DFT results

crystal & space group & theory & result \\
\hline
Ga1 Hf3 Sb2 Zr3 & P$\bar{6}$2m & r2SCAN meta-GGA & N(E$_{F}$) with SOC 0.31 per eV per atom \\
Cd2CoBr6 & P-31m & r2SCAN+U+rVV10 & energy separation to the next valence band of the same spin 0.00 eV \\
Br8 Cs1 Cu2 Tc1 & C2/m & r2SCAN+U+rVV10 & Cs 5p orbital occupancy per atom 6.0; normalized first moment of the occupied Cs 5p projected density of states about the VBM -7.37 eV; Cu 3d orbital occupancy per atom 9.8; normalized first moment of the occupied Cu 3d projected density of states about the VBM -1.67 eV; Tc 4d orbital occupancy per atom 5.4; normalized first moment of the occupied Tc 4d projected density of states about the VBM -3.02 eV \\
Co5 In1 & Cmmm & r2SCAN meta-GGA & average partial charge on cobalt by Bader partitioning -0.05 e; average partial charge on indium by Bader partitioning 0.24 e \\